Computed values

Q: What does r²SCAN molecular dynamics give for the recoil ejection of Ga from the surface of bare In₀.₅Ga₀.₅As(110) surface (50° off-normal (outward) kick at a random open azimuth to the Ga with 3 Ga-As bonds to the surface, height 0.84 Å below the highest atom, 11.49 eV, one trajectory, 1.46 nm² cell, 0 K)?
A: The E_kin,⊥ of the Ga atom at 117.13 fs is 2.19 eV, the E_kin,⊥ of the Ga atom at 137.31 fs is 1.63 eV, the E_kin,⊥ of the Ga atom at 164.89 fs is 1.09 eV and the E_kin,⊥ of the Ga atom at 193.82 fs is 0.87 eV.